crystal & space group & system & method & D(E) averaged from about 0.4 eV below to about 0.4 eV above E_F [states/eV per atom] \\
\hline
Zr2Nb2C3 & R-3m & neutral Nb-on-Zr antisite, 28-atom cell & vdW-DF3-opt2 & 0.531 \\